First-principles data

crystal & symmetry & system & theory & remark & result \\
\hline
TiIr2Al8 & Immm & - & rVV10 & doubtful: the average over energy may be far from the value at the Fermi level itself, and can even change the other way & near-Fermi-level density of states (DOS, window half-width ≈ 0.4 eV) 0.346 states/eV per atom \\
Co2Si & Pnma & Sn substituting for Co (site 1 of 2), 1 in 16 & HSE06 & - & near-Fermi-level density of states (DOS, window half-width ≈ 0.4 eV) 0.198 states/eV per atom; electron spin polarization in an energy window around EF 15.92 %; total magnetization of the cell 15.26 μB; largest single-site spin moment (m_max) 1.890 μB \\
Ca2Pd4SnGe3 & C222 & aluminum substitutional on germanium (4-fold site), 1 out of 9 & r²SCAN & - & near-Fermi-level density of states (DOS, window half-width ≈ 0.4 eV) 0.436 states/eV per atom \\
TaFe2Sn & Fm-3m & neutral missing tin atom, periodic cell with 32 atoms & MS1 & not the ground state; doubtful: the cells may be in different spin or electronic states, so their differences needn't come from the stated change & near-Fermi-level density of states (DOS, window half-width ≈ 0.4 eV) 0.559 states/eV per atom; electron spin polarization in an energy window around EF -27.05 %; total magnetization of the cell 30.25 μB; largest single-site spin moment (m_max) 2.524 μB \\
La4InTe3 & I4/mmm & - & HSE06 & - & near-Fermi-level density of states (DOS, window half-width ≈ 0.4 eV) 0.336 states/eV per atom \\
BaSr2CaMg4Co4Ga8 & I4/mmm & - & HISS & - & near-Fermi-level density of states (DOS, window half-width ≈ 0.4 eV) 0.403 states/eV per atom \\
Ti4Si2CdSb5 & C2 & dopants close together & r²SCAN & - & near-Fermi-level density of states (DOS, window half-width ≈ 0.4 eV) 0.536 states/eV per atom; defect–defect interaction energy (negative if attractive) 0.331 eV \\
CaRh2P2 & I4/mmm & platinum substitutional on rhodium, 1 out of 10 & r²SCAN & - & near-Fermi-level density of states (DOS, window half-width ≈ 0.4 eV) 0.491 states/eV per atom \\
Ti4Mo3Al9 & P4/mmm & neutral missing molybdenum atom (site 2 of 2), periodic cell with 32 atoms & HSEsol & - & near-Fermi-level density of states (DOS, window half-width ≈ 0.4 eV) 0.463 states/eV per atom \\
Ti6AlAs2 & P31m & neutral Al-on-As antisite, 27-atom cell & HISS & - & near-Fermi-level density of states (DOS, window half-width ≈ 0.4 eV) 0.431 states/eV per atom \\
In7As5Sb2 & C2/m & selenium substitutional on antimony, 1 out of 4 & HSE06 & - & near-Fermi-level density of states (DOS, window half-width ≈ 0.4 eV) 0.390 states/eV per atom \\
ScMnFe4 & F-43m & - & r2SCAN+rVV10 & - & near-Fermi-level density of states (DOS, window half-width ≈ 0.4 eV) 1.128 states/eV per atom; electron spin polarization in an energy window around EF -55.66 %; largest single-site spin moment (m_max) 3.817 μB \\
Sc6Sb5Se & C2/m & neutral missing antimony atom (site 1 of 3), periodic cell with 36 atoms & HSE06 & - & near-Fermi-level density of states (DOS, window half-width ≈ 0.4 eV) 0.273 states/eV per atom \\
Zr3Ni4Si4 & Immm & - & MS-PBEl & - & near-Fermi-level density of states (DOS, window half-width ≈ 0.4 eV) 0.393 states/eV per atom \\
CoCu4NiAl6 & P2/m & - & PBEsol & doubtful & near-Fermi-level density of states (DOS, window half-width ≈ 0.4 eV) 0.282 states/eV per atom \\
NbCoP & P31m & neutral missing cobalt atom, periodic cell with 27 atoms & r²SCAN & - & near-Fermi-level density of states (DOS, window half-width ≈ 0.4 eV) 0.734 states/eV per atom \\
LiCa2RuO6 & P21/c & neutral Ru-on-Li antisite, 40-atom cell & optPBE-vdW & - & near-Fermi-level density of states (DOS, window half-width ≈ 0.4 eV) 0.496 states/eV per atom; electron spin polarization in an energy window around EF 37.45 %; total magnetization of the cell 7.774 μB; largest single-site spin moment (m_max) 1.082 μB \\
Nb2WMo2S10 & Cm & - & OFR2 & - & near-Fermi-level density of states (DOS, window half-width ≈ 0.4 eV) 0.381 states/eV per atom \\
Ba2IrCuS4O2 & C2/m & - & N12 & doubtful & near-Fermi-level density of states (DOS, window half-width ≈ 0.4 eV) 0.699 states/eV per atom \\
Y2GaSi2 & P4/mbm & tin substitutional on gallium, 1 out of 6 & HISS & - & near-Fermi-level density of states (DOS, window half-width ≈ 0.4 eV) 0.294 states/eV per atom \\
Hf6Ir5Rh & P-1 & - & r2SCAN+SOC & - & near-Fermi-level density of states (DOS, window half-width ≈ 0.4 eV) 0.440 states/eV per atom \\
Cu2RhI6 & R-3 & - & r2SCAN+SOC & - & near-Fermi-level density of states (DOS, window half-width ≈ 0.4 eV) 0.779 states/eV per atom \\
GeSbTe3 & - & phosphorus substitutional on antimony in a sheet, 1 out of 8 & v2-sregTM & - & near-Fermi-level density of states (DOS, window half-width ≈ 0.4 eV) 0.485 states/eV per atom \\
LaOs2Ga2C & P4/mmm & - & rev-vdW-DF2 & - & near-Fermi-level density of states (DOS, window half-width ≈ 0.4 eV) 0.469 states/eV per atom \\